Simulation summary

crystal & space group & theory & result \\
\hline
SrRuO$_4$ & No. 88 & r²SCAN & strontium electric field gradient (V$_{zz}$) -2.13 ×10²¹ V/m²; EFG asymmetry parameter η at the Sr site 0.00; Sr quadrupolar coupling constant C$_Q$ (absolute value) 15.7 MHz; position of the highest-frequency peak in the strontium NQR spectrum 2.61 MHz; ruthenium electric field gradient (V$_{zz}$) 4.96 ×10²¹ V/m²; EFG asymmetry parameter η at the Ru site 0.00 \\
Ca$_7$V$_3$N$_9$ & No. 11 & r²SCAN & V–N nearest-neighbor distance 1.76 Å; Ca–N nearest-neighbor distance 2.32 Å \\
Sr6PN2Cl3 & C2/m & r²SCAN with spin–orbit coupling & r2SCAN+SOC band gap 2.00 eV \\
ScPdAuZn & No. 216 & r²SCAN & C$_{11}$ 146 GPa; C$_{12}$ 120 GPa; C$_{44}$ 46.7 GPa \\
MoAs & P-6m2 & r²SCAN & Re ε$_r$ at 633 nm wavelength 7.8; ε″(633 nm) 17 \\
RhPdGa2 & P4/mmm & r²SCAN & formation energy from the elements -0.6 eV atom⁻¹ \\
MnCoZn & I4mm & r²SCAN & worst-axis ρ$_{0λ}$ 13.9 ×10⁻¹⁶ Ω m²; transport spin polarization 80 % \\
CaAu$_8$Sn$_2$ & No. 71 & r²SCAN & orbital-resolved DOS at E$_F$ for Ca 3d (eV⁻¹ per Ca atom) 0.21; orbital-resolved DOS at E$_F$ for Au 5d (eV⁻¹ per Au atom) 0.076; orbital-resolved DOS at E$_F$ for Sn 5s (eV⁻¹ per Sn atom) 0.10; orbital-resolved DOS at E$_F$ for Sn 5p (eV⁻¹ per Sn atom) 0.49 \\
Y$_2$SiB$_3$ & No. 69 & r²SCAN & imaginary part of the interband dielectric function at 0.5 eV 20; imaginary part of the interband dielectric function at 0.75 eV 7.6; imaginary part of the interband dielectric function at 1 eV 6.2; imaginary part of the interband dielectric function at 1.25 eV 6.1; imaginary part of the interband dielectric function at 1.5 eV 7.6; imaginary part of the interband dielectric function at 2 eV 12 \\
Zr$_5$Au$_4$Al & No. 123 & r²SCAN & bulk modulus of elasticity 114 GPa \\
Ba$_2$Au$_3$ZnBi$_4$ & No. 115 & r²SCAN+rVV10 & orbital-resolved DOS at E$_F$ for Ba 5d (eV⁻¹ per Ba atom) 0.14; orbital-resolved DOS at E$_F$ for Au 5d (eV⁻¹ per Au atom) 0.074; orbital-resolved DOS at E$_F$ for Zn 3d (eV⁻¹ per Zn atom) 0.005; orbital-resolved DOS at E$_F$ for Bi 6s (eV⁻¹ per Bi atom) 0.016; orbital-resolved DOS at E$_F$ for Bi 6p (eV⁻¹ per Bi atom) 0.32 \\
TiCo$_4$Zn & No. 216 & r²SCAN with spin–orbit coupling & Ti orbital magnetic moment (spin quantization axis along a) -0.023 μB; Co orbital magnetic moment (spin quantization axis along a) 0.071 μB \\
VPoS$_2$ & No. 12 & r²SCAN+rVV10 & magnetic moment 0.3 Bohr magnetons per atom \\
MgPd$_2$Al$_2$ & No. 127 & r²SCAN & Pd–Al nearest-neighbor distance 2.56 Å; Mg–Al nearest-neighbor distance 2.87 Å \\
C16H22O2 & P-1 & r²SCAN+rVV10 & volume per atom 8 Å³/atom \\
BaIn$_6$Bi$_4$ & No. 187 & r²SCAN+rVV10 & L* (CIELAB colour) 84; color coordinate a* 2; color parameter b* 0.00; C* (CIELAB color) 2 \\
RbHg$_2$InTe$_4$ & No. 23 & r²SCAN with spin–orbit coupling & hole-band spin splitting 8 meV; valence-band linear Rashba/Dresselhaus spin-splitting coefficient 0.24 eV Å; CB spin splitting 0.00 meV; spin-splitting strength α in the conduction band 0.09 eV Å \\
MgCuP & No. 189 & r²SCAN & shear elastic modulus 53.9 GPa; tensile modulus 138 GPa; Poisson ratio (ν) 0.28; density ρ 4.51 g/cc; bulk modulus of elasticity 102 GPa; A^U 0.35 \\
SrMg$_3$Ir$_2$ & No. 191 & r²SCAN & worst-axis ρ$_{0λ}$ 39.8 ×10⁻¹⁶ Ω m² \\
langasite Ba$_3$Fe$_3$TaSi$_2$O$_{14}$ & - & r²SCAN+U & magnetic moment 0.2 Bohr magnetons per atom \\
Ca$_6$In$_2$NS & No. 225 & r²SCAN+rVV10 & Ca–N nearest-neighbor distance 2.40 Å; Ca–S nearest-neighbor distance 2.72 Å; Ca–In nearest-neighbor distance 3.62 Å \\
Sr$_{14}$Sn$_3$As$_{12}$ & No. 146 & r²SCAN with spin–orbit coupling & hole-band spin splitting 0.00 meV; CB spin splitting 3 meV \\
C$_7$H$_6$ClNO$_3$S & No. 14 & r²SCAN+rVV10 & average C Bader charge 0.01 e; average H Bader charge 0.13 e; average O Bader charge -0.78 e; average N Bader charge 0.35 e; average S Bader charge 1.41 e; average Cl Bader charge -0.24 e \\
La$_2$Ni$_4$Ge$_3$Sb & No. 99 & r²SCAN & free-carrier plasma frequency 4.22 eV; RMS Fermi velocity 4.26 ×10⁵ m/s; interconnect figure of merit ρλ 13.2 ×10⁻¹⁶ Ω m²; minimum unscreened plasma frequency 3.89 eV; largest principal plasma frequency 4.80 eV; ρ × λ (best axis) 11.8 ×10⁻¹⁶ Ω m² \\
AuScS$_2$ & No. 160 & HSE & calculated minimum direct band gap 2.37 eV; calculated band gap with SOC 1.43 eV; calculated spin-orbit-corrected direct band-gap energy 2.30 eV \\
C$_{20}$H$_{12}$Cl$_4$N$_2$ & No. 14 & r²SCAN+rVV10 & C–H nearest-neighbor distance 1.08 Å; C–N nearest-neighbor distance 1.28 Å; distance between nearest carbon atoms 1.38 Å; C–Cl nearest-neighbor distance 1.73 Å \\
SrAgCrSe$_3$ & No. 11 & r²SCAN & electron effective mass along b 0.81 m_e; effective mass of electrons along the crystallographic a axis 1.1 m_e; effective electron mass along c* 14 m_e \\
SrMgPd$_4$Sb$_2$ & No. 166 & r²SCAN & worst-axis ρ$_{0λ}$ 63.3 ×10⁻¹⁶ Ω m² \\
α-BiB$_3$O$_6$ & No. 5 & r²SCAN & Pugh ratio (K/G) 1.64; longitudinal wave velocity 4.38 km/s; S-wave velocity V$_S$ 2.54 km/s; v$_m$ 2.81 km/s; Debye temperature 373 K; minimum phonon thermal conductivity 1.0 W/mK \\
SrC$_8$ & No. 70 & r²SCAN & average Sr Bader charge 1.43 e; average C Bader charge -0.18 e \\
Rb$_2$CaF$_4$ & No. 139 & r²SCAN & per-atom electron population of the occupied Rb(4p) states 6.0; band center ε_4p − E$_{VBM}$ of occupied Rb states -7.24 eV; per-atom electron population of the occupied F(2p) states 5.8; band center ε_2p − E$_{VBM}$ of occupied F states -0.68 eV \\
Sc$_6$In$_2$ON & No. 225 & r²SCAN & electronic density of states at the Fermi level N(E$_F$) 0.57 per eV per atom \\